isolated Al(ads) at step B (triangular microfacet) of Ir(111) by transition-state theory on RPBE with r²SCAN+rVV10's prefactor (remark: the same calculation in r2SCAN+rVV10 missed its lab check on barriers; the prefactor is assumed, and may be tenfold off) → per-path rate constant for interlayer exchange down the step at 25 °C 34 s⁻¹, per-path rate constant for interlayer exchange down the step at 100 °C 5900 s⁻¹, per-path rate constant for interlayer exchange down the step at 250 °C 2.1e+06 s⁻¹, per-path rate constant for interlayer exchange down the step at 400 °C 5.5e+07 s⁻¹